Relaxed structures from a DFT study of As on P's site at the P core of the 90° Shockley partial in InP (F-43m)

They can include metastable forms and reference structures, such as a clean host or a free molecule. Learned potentials proposed many of the starting structures, and made any amorphous part.

The defect in the dipole's cell (AsIn288P287, charge +2, net moment 2 μB), relaxed in r2SCAN:
576
Lattice="20.4103 -20.5032 0.021 22.9027 20.5032 -0.0398 0 0 16.707" pbc="T T T"
P 11.419 -10.676 0.02
P 21.137 -7.263 0.005
P 28.296 -7.266 0.004
In 8.951 -6.397 0.012
In 23.546 -6.399 0.003
In 30.695 -6.438 0.025
P 30.764 -3.877 0.011
P 37.698 -3.928 -0.006
P 8.859 -3.834 0.009
P 23.691 -3.838 0
In 18.925 -2.988 0.002
In 26.098 -2.959 -0.008
P 3.576 -0.444 0.02
P 19.32 -0.449 0.003
In 8.174 0.441 0.036
P 36.881 2.936 -0.01
P 22.061 2.985 -0.006
P 15.007 3.106 -0.009
In 17.387 3.907 0.001
In 24.482 3.861 -0.01
P 17.442 6.446 0.008
P 24.595 6.416 -0.005
P 31.883 6.357 0.036
In 34.308 7.242 -0.009
In 19.837 7.285 -0.002
In 27.016 7.258 0
P 12.652 9.806 -0.011
P 19.843 9.834 0.004
P 27.051 9.82 -0.007
In 15.049 10.636 0.034
In 22.239 10.692 -0.01
In 29.47 10.671 0.004
P 29.439 13.237 -0.019
P 22.186 13.25 -0.017
In 17.396 14.028 -0.006
In 24.589 14.099 -0.025
In 31.865 3.777 0.11
P 15.009 13.18 0.088
In 14.552 0.599 0.205
In 33.174 -3.144 0.274
As 33.893 -0.602 0.894
In 12.045 0.635 1.429
P 36.082 -0.627 1.77
P 12.746 -3.717 1.943
In 12.671 -6.308 2.036
P 30.03 -0.492 2.019
In 25.372 0.445 1.992
In 40.866 0.448 2.028
P 11.436 3.064 2.005
In 6.753 3.902 2.029
In 13.8 3.97 2.046
In 9.064 7.303 2.036
In 23.23 17.509 2.043
P 22.871 20.059 2.027
P 17.632 -17.508 2.083
In 20.04 -16.647 2.086
P 19.916 -14.095 2.089
P 27.09 -14.061 2.073
In 15.03 -13.269 2.095
In 22.318 -13.237 2.086
P 15.037 -10.688 2.091
P 22.287 -10.683 2.087
P 29.45 -10.667 2.081
In 31.862 -9.888 2.092
In 10.215 -9.781 2.112
In 17.464 -9.827 2.094
In 24.684 -9.819 2.089
P 31.848 -7.354 2.095
P 17.516 -7.258 2.1
P 24.72 -7.266 2.089
P 10.234 -7.192 2.098
In 19.943 -6.407 2.094
In 27.118 -6.417 2.088
P 27.222 -3.86 2.08
P 5.219 -3.832 2.097
P 20.093 -3.845 2.1
In 36.529 -3.144 2.104
In 7.641 -2.961 2.129
In 22.519 -2.97 2.083
In 29.618 -3.035 2.098
In 15.278 -2.944 2.066
P 15.853 -0.445 2.149
P 22.926 -0.429 2.061
In 4.761 0.435 2.11
In 18.244 0.428 2.127
P 4.399 2.978 2.067
P 18.497 2.98 2.091
P 25.703 2.99 2.065
In 35.548 3.714 2.082
In 28.16 3.819 2.074
In 20.896 3.853 2.089
P 35.51 6.313 2.067
P 21.001 6.408 2.089
P 28.24 6.387 2.081
P 13.847 6.494 2.085
In 30.674 7.232 2.128
In 16.257 7.276 2.097
In 23.403 7.276 2.086
P 16.25 9.816 2.117
P 23.434 9.836 2.082
P 30.705 9.815 2.092
In 18.642 10.667 2.094
In 25.845 10.688 2.079
P 18.59 13.218 2.093
P 25.809 13.252 2.068
In 20.975 14.087 2.074
In 28.224 14.107 2.071
P 20.844 16.644 2.053
In 34.233 -6.54 2.228
P 7.224 -0.411 2.218
P 33.027 2.901 2.258
P 34.176 -4.004 2.409
In 32.305 0.456 2.719
P 12.183 -0.401 3.849
In 28.804 0.427 4.05
In 37.114 0.43 3.998
In 11.604 -2.908 4.093
P 26.419 -0.439 4.137
P 39.594 -0.436 4.054
In 1.141 0.436 4.144
P 14.909 2.983 4.124
P 7.918 3.126 4.145
In 39.296 3.841 4.127
In 10.305 3.975 4.098
P 10.264 6.502 4.124
P 24.442 16.643 4.136
In 19.647 17.525 4.132
P 21.234 -17.519 4.175
In 23.624 -16.649 4.175
P 16.28 -14.103 4.177
P 23.508 -14.101 4.176
In 18.699 -13.246 4.176
In 25.897 -13.24 4.172
P 11.422 -10.686 4.192
P 18.678 -10.687 4.177
P 25.856 -10.694 4.176
In 28.25 -9.858 4.172
In 13.834 -9.776 4.171
In 21.091 -9.831 4.177
P 21.138 -7.273 4.178
P 28.249 -7.321 4.177
P 13.862 -7.188 4.152
In 30.662 -6.586 4.188
In 16.313 -6.374 4.185
In 23.543 -6.405 4.175
In 9.025 -6.28 4.188
P 30.639 -4.064 4.169
P 37.714 -3.906 4.207
P 16.428 -3.808 4.195
P 23.679 -3.849 4.171
P 9.053 -3.667 4.186
In 3.94 -3.005 4.176
In 18.898 -2.972 4.184
In 26.084 -2.986 4.166
P 3.552 -0.458 4.159
P 19.338 -0.437 4.243
In 14.642 0.425 4.206
In 21.775 0.436 4.18
P 29.352 2.945 4.187
P 22.08 2.984 4.169
P 36.86 2.971 4.15
In 17.313 3.836 4.17
In 24.5 3.854 4.157
P 17.406 6.391 4.185
P 24.612 6.416 4.166
P 31.876 6.361 4.245
In 34.311 7.229 4.162
In 12.665 7.308 4.173
In 19.805 7.251 4.176
In 27.032 7.273 4.166
P 12.646 9.84 4.178
P 19.829 9.805 4.178
P 27.076 9.843 4.163
In 15.059 10.62 4.215
In 22.224 10.675 4.17
In 29.497 10.715 4.172
P 22.176 13.233 4.161
P 29.503 13.3 4.153
In 17.402 14.044 4.19
In 24.576 14.086 4.154
In 8.264 0.62 4.315
In 31.844 3.787 4.34
P 15.034 13.155 4.269
In 32.926 -3.12 4.482
P 32.233 -0.635 5.155
In 10.963 0.633 5.795
P 30.152 -0.632 5.962
P 36.128 -0.498 6.133
In 40.833 0.435 6.145
In 29.578 -3.128 6.244
P 4.397 2.988 6.243
P 11.429 3.09 6.192
In 13.849 3.882 6.236
In 28.122 3.852 6.247
P 13.837 6.428 6.246
In 9.068 7.3 6.222
P 25.805 13.239 6.24
In 20.976 14.092 6.247
In 28.218 14.091 6.236
P 20.841 16.651 6.224
In 23.227 17.517 6.222
P 22.866 20.069 6.185
P 17.61 -17.516 6.259
In 20.024 -16.657 6.262
P 19.906 -14.102 6.268
P 27.091 -14.058 6.27
In 15.073 -13.224 6.266
In 22.31 -13.246 6.267
P 15.053 -10.655 6.257
P 22.279 -10.691 6.268
P 29.453 -10.665 6.261
In 31.858 -9.863 6.29
In 10.217 -9.785 6.279
In 17.48 -9.817 6.264
In 24.676 -9.828 6.263
P 17.528 -7.256 6.26
P 24.706 -7.277 6.267
P 31.847 -7.327 6.3
P 10.231 -7.195 6.275
In 19.953 -6.406 6.265
In 27.107 -6.446 6.269
In 12.668 -6.316 6.26
P 5.209 -3.851 6.255
P 20.099 -3.85 6.262
P 27.185 -3.895 6.265
P 12.735 -3.721 6.26
In 7.627 -2.973 6.253
In 22.523 -2.978 6.263
In 36.512 -3.045 6.273
In 15.244 -2.922 6.301
P 7.062 -0.453 6.292
P 22.925 -0.438 6.272
In 4.661 0.441 6.251
In 18.093 0.434 6.308
In 25.334 0.46 6.255
P 18.476 2.975 6.26
P 25.68 3.002 6.258
In 20.888 3.84 6.253
In 35.644 3.843 6.277
In 6.758 3.905 6.263
P 20.998 6.399 6.261
P 28.228 6.412 6.263
P 35.559 6.403 6.252
In 16.239 7.254 6.276
In 23.403 7.265 6.252
In 30.658 7.263 6.309
P 16.245 9.799 6.301
P 23.434 9.825 6.255
P 30.698 9.836 6.269
In 18.64 10.649 6.268
In 25.845 10.676 6.251
P 18.599 13.199 6.268
In 34.24 -6.521 6.367
P 15.614 -0.377 6.41
P 33.222 2.944 6.429
P 34.193 -3.978 6.479
In 33.848 0.469 6.825
P 10.534 -0.47 8.062
In 29.109 0.437 8.197
In 37.366 0.402 8.167
P 21.233 -17.522 8.349
In 25.898 -13.2 8.349
In 28.278 -9.81 8.349
P 13.89 -7.228 8.33
P 16.475 -3.842 8.349
In 26.095 -2.959 8.347
In 11.28 -2.95 8.261
P 39.756 -0.454 8.274
P 26.623 -0.431 8.265
In 1.135 0.43 8.333
In 21.735 0.44 8.339
P 36.884 2.934 8.345
P 7.941 2.998 8.324
P 22.06 2.985 8.348
P 29.386 2.976 8.313
P 15.007 3.106 8.345
In 10.285 3.945 8.296
In 24.48 3.862 8.344
In 39.296 3.853 8.321
P 24.593 6.417 8.349
P 10.257 6.475 8.306
In 34.307 7.243 8.344
In 12.665 7.272 8.332
P 12.652 9.807 8.342
P 27.05 9.822 8.346
In 22.24 10.692 8.344
P 22.187 13.25 8.337
P 29.439 13.239 8.334
In 17.397 14.03 8.349
In 24.59 14.099 8.329
P 24.462 16.658 8.309
In 19.644 17.493 8.318
In 23.622 -16.652 8.353
P 16.282 -14.092 8.359
P 23.518 -14.097 8.353
In 18.701 -13.237 8.358
P 11.418 -10.676 8.373
P 18.676 -10.677 8.357
P 25.878 -10.654 8.352
In 13.841 -9.804 8.352
In 21.089 -9.822 8.356
P 21.136 -7.263 8.359
P 28.304 -7.259 8.357
In 8.951 -6.396 8.366
In 16.333 -6.4 8.352
In 23.545 -6.399 8.356
In 30.705 -6.426 8.378
P 30.784 -3.861 8.364
P 37.698 -3.927 8.351
P 8.859 -3.833 8.363
P 23.689 -3.839 8.354
In 3.968 -2.993 8.35
In 18.924 -2.988 8.356
P 3.578 -0.444 8.374
P 19.318 -0.449 8.358
In 8.174 0.441 8.39
In 17.387 3.906 8.354
P 17.443 6.445 8.362
P 31.881 6.357 8.39
In 19.837 7.284 8.352
In 27.015 7.26 8.354
P 19.844 9.833 8.359
In 15.049 10.637 8.387
In 29.469 10.674 8.359
P 15.01 13.183 8.44
In 31.864 3.778 8.463
In 33.189 -3.083 8.637
In 14.552 0.598 8.558
P 33.939 -0.613 9.255
In 12.046 0.635 9.783
P 36.012 -0.628 10.095
P 12.746 -3.717 10.297
In 25.371 0.446 10.349
P 17.635 -17.507 10.436
In 20.042 -16.646 10.44
P 19.917 -14.094 10.442
P 27.09 -14.06 10.427
In 15.03 -13.269 10.448
In 22.319 -13.236 10.44
P 15.037 -10.688 10.445
P 22.288 -10.682 10.441
P 29.45 -10.666 10.435
In 31.863 -9.888 10.444
In 17.464 -9.827 10.447
In 24.685 -9.818 10.442
P 31.847 -7.354 10.448
P 24.721 -7.265 10.442
In 19.943 -6.407 10.448
In 27.119 -6.417 10.44
In 12.671 -6.308 10.389
P 27.223 -3.86 10.431
In 22.518 -2.97 10.438
In 29.62 -3.037 10.446
In 15.278 -2.944 10.42
P 30.039 -0.496 10.358
P 22.925 -0.428 10.416
In 40.868 0.449 10.38
P 4.4 2.978 10.421
P 18.497 2.98 10.445
P 25.7 2.991 10.419
P 11.436 3.064 10.359
In 35.546 3.716 10.43
In 28.157 3.822 10.427
In 6.754 3.903 10.382
In 20.896 3.853 10.443
In 13.801 3.97 10.399
P 35.509 6.314 10.42
P 21.001 6.408 10.443
P 28.239 6.389 10.435
P 13.847 6.494 10.438
In 9.065 7.303 10.389
In 16.257 7.275 10.449
In 23.403 7.276 10.44
P 23.435 9.835 10.436
P 30.704 9.817 10.445
In 18.643 10.668 10.448
In 25.845 10.689 10.434
P 18.591 13.219 10.447
P 25.81 13.252 10.422
In 20.976 14.087 10.427
In 28.224 14.107 10.425
P 20.845 16.643 10.407
In 23.231 17.509 10.397
P 22.871 20.059 10.38
In 10.215 -9.781 10.466
P 17.516 -7.259 10.453
P 10.234 -7.191 10.451
P 5.22 -3.831 10.451
P 20.092 -3.845 10.454
In 36.519 -3.14 10.454
In 7.642 -2.961 10.483
P 15.853 -0.445 10.503
In 4.763 0.436 10.464
In 18.243 0.428 10.482
In 30.672 7.235 10.481
P 16.251 9.815 10.468
In 34.229 -6.535 10.575
P 7.225 -0.411 10.571
P 33.033 2.884 10.599
P 34.17 -3.999 10.758
In 32.344 0.417 10.992
P 12.182 -0.401 12.202
In 37.103 0.427 12.34
In 11.604 -2.908 12.446
P 39.587 -0.436 12.399
In 28.822 0.427 12.395
P 21.235 -17.519 12.529
In 23.624 -16.649 12.529
P 16.28 -14.103 12.53
P 23.508 -14.101 12.53
In 18.699 -13.246 12.529
In 25.897 -13.24 12.526
P 11.422 -10.686 12.545
P 18.678 -10.687 12.53
P 25.856 -10.694 12.529
In 28.249 -9.859 12.525
In 13.834 -9.776 12.524
In 21.091 -9.83 12.53
P 21.139 -7.272 12.531
P 28.248 -7.322 12.53
P 13.862 -7.188 12.505
In 30.661 -6.588 12.542
In 16.313 -6.374 12.539
In 23.544 -6.404 12.528
In 9.025 -6.28 12.542
P 30.639 -4.067 12.518
P 16.428 -3.808 12.549
P 23.682 -3.848 12.524
P 9.053 -3.667 12.54
In 3.941 -3.005 12.53
In 18.898 -2.971 12.538
In 26.087 -2.984 12.518
P 3.553 -0.458 12.511
P 26.433 -0.438 12.487
In 1.142 0.436 12.495
In 21.775 0.436 12.536
P 29.352 2.946 12.536
P 14.908 2.983 12.477
P 22.08 2.984 12.524
P 36.858 2.97 12.498
P 7.918 3.126 12.499
In 17.312 3.836 12.524
In 39.296 3.84 12.478
In 24.5 3.854 12.511
In 10.305 3.975 12.451
P 17.405 6.392 12.538
P 24.612 6.416 12.52
P 10.264 6.501 12.477
In 34.31 7.229 12.514
In 12.665 7.308 12.526
In 19.805 7.251 12.53
In 27.032 7.273 12.52
P 12.646 9.84 12.531
P 19.828 9.805 12.532
P 27.076 9.843 12.517
In 22.224 10.674 12.524
In 29.498 10.715 12.526
P 22.176 13.232 12.515
P 29.503 13.299 12.508
In 17.4 14.048 12.541
In 24.577 14.086 12.508
P 24.443 16.643 12.49
In 19.644 17.526 12.483
P 37.709 -3.9 12.557
P 19.338 -0.437 12.598
In 14.64 0.425 12.559
P 31.877 6.355 12.591
In 15.059 10.619 12.564
P 15.033 13.154 12.613
In 8.264 0.62 12.67
In 31.844 3.779 12.675
In 32.926 -3.126 12.834
P 32.247 -0.636 13.461
In 10.963 0.633 14.15
P 30.174 -0.63 14.303
P 36.135 -0.496 14.483
In 40.832 0.436 14.491
P 11.429 3.09 14.546
P 22.866 20.069 14.534
P 17.608 -17.516 14.611
In 20.022 -16.658 14.615
P 19.905 -14.102 14.621
P 27.09 -14.059 14.623
In 15.075 -13.221 14.619
In 22.31 -13.246 14.62
P 15.054 -10.654 14.61
P 22.278 -10.691 14.622
P 29.451 -10.667 14.615
In 31.857 -9.867 14.644
In 10.217 -9.786 14.633
In 17.481 -9.816 14.617
In 24.676 -9.828 14.616
P 17.53 -7.255 14.613
P 24.706 -7.276 14.62
P 10.232 -7.195 14.629
In 19.954 -6.406 14.618
In 27.107 -6.445 14.621
In 12.668 -6.316 14.614
P 5.209 -3.851 14.609
P 27.187 -3.893 14.617
P 20.101 -3.849 14.616
P 12.735 -3.721 14.614
In 29.582 -3.125 14.591
In 7.627 -2.974 14.607
In 22.526 -2.978 14.615
In 36.507 -3.046 14.628
P 7.061 -0.453 14.646
P 22.932 -0.438 14.625
In 4.66 0.44 14.605
In 25.344 0.458 14.605
P 4.396 2.988 14.597
P 18.476 2.975 14.614
P 25.683 3.001 14.611
In 20.888 3.84 14.607
In 35.647 3.849 14.627
In 6.757 3.904 14.617
In 13.849 3.882 14.589
In 28.124 3.851 14.598
P 13.836 6.429 14.6
P 20.997 6.4 14.615
P 28.23 6.41 14.616
P 35.562 6.407 14.604
In 9.067 7.298 14.575
In 16.238 7.256 14.629
In 23.403 7.265 14.607
P 23.433 9.825 14.609
P 30.7 9.832 14.621
In 18.639 10.65 14.62
In 25.845 10.676 14.605
P 18.596 13.2 14.618
P 25.804 13.239 14.594
In 20.975 14.092 14.6
In 28.218 14.09 14.59
P 20.84 16.651 14.575
In 23.226 17.518 14.574
P 31.845 -7.331 14.654
In 34.242 -6.536 14.715
In 15.244 -2.921 14.655
In 18.092 0.434 14.662
In 30.661 7.258 14.659
P 16.244 9.8 14.653
P 34.195 -3.997 14.822
P 15.613 -0.376 14.764
P 33.219 2.966 14.768
In 33.849 0.497 15.109
P 10.534 -0.47 16.416
In 29.123 0.436 16.55
In 37.377 0.406 16.52
In 11.28 -2.95 16.615
P 39.766 -0.452 16.622
P 26.632 -0.432 16.617
In 10.285 3.945 16.649
P 21.231 -17.523 16.702
In 23.62 -16.653 16.707
P 16.282 -14.091 16.712
P 23.516 -14.099 16.707
In 18.701 -13.237 16.712
In 25.896 -13.203 16.702
P 18.676 -10.677 16.711
P 25.875 -10.657 16.705
In 13.842 -9.803 16.706
In 21.089 -9.822 16.71
In 28.274 -9.815 16.702
P 13.89 -7.228 16.683
In 16.333 -6.4 16.705
P 16.475 -3.842 16.702
In 3.966 -2.993 16.703
In 1.131 0.429 16.685
In 21.737 0.439 16.69
P 7.94 2.997 16.678
P 29.388 2.976 16.665
In 39.294 3.853 16.674
P 10.257 6.474 16.659
In 12.664 7.272 16.686
P 24.46 16.659 16.662
In 19.643 17.494 16.67
